crystal  symmetry  theory  result
Hf3CoN  Cmcm  r²SCAN  ⟨μ_spin(Co)⟩ including induced moments 0.71 μ_B
MnGa2Br6Cl2  C2/m  r2SCAN+U+rVV10  ⟨μ_spin(Mn)⟩ including induced moments 5 μ_B
NH4CuPO4·H2O  Pmn2_1  r2SCAN+U+rVV10  ⟨μ_spin(Cu)⟩ including induced moments 1 μ_B
nickelous sulfate  P2_1/m  r2SCAN+U+rVV10  ⟨μ_spin(Ni)⟩ including induced moments 2 μ_B
CdCoSnO4  Imma  r2SCAN+U  ⟨μ_spin(Co)⟩ including induced moments 3 μ_B
Ca2CoAuN  P4/mmm  r²SCAN  ⟨μ_spin(Co)⟩ including induced moments 0.79 μ_B
AgNiF3  Cmcm  r2SCAN+U  ⟨μ_spin(Ni)⟩ including induced moments 2 μ_B
AcMnO2S  Cmcm  r²SCAN  ⟨μ_spin(Mn)⟩ including induced moments 4 μ_B